Task: estimate the transition-state theory on r2SCAN+rVV10 result for the reaction SnCl4(g) + H* → SnCl3* + HCl(g) (exchange with a surface group; the two bonds swap partners) at a surface Si atom on Si(110):H (1.25 nm² cell) (remark: not checked against measurements).
Answer: log10 of the rate of crossing the barrier in s⁻¹ (from the gas at 1 Torr, per free site, 400 °C) -9.2, log10 of the rate of crossing the barrier in s⁻¹ (from the gas at 1 Torr, per free site, 600 °C) -6.5, log10 of the rate of crossing the barrier in s⁻¹ (from the gas at 1 Torr, per free site, 800 °C) -4.8, log10 of the rate of crossing the barrier in s⁻¹ (from the gas at 1 Torr, per free site, 1000 °C) -3.6, log10 of the rate constant of crossing the barrier in s⁻¹ (from the adsorbed state, 400 °C) 0.0 and log10 of the rate constant of crossing the barrier in s⁻¹ (from the adsorbed state, 600 °C) 3.0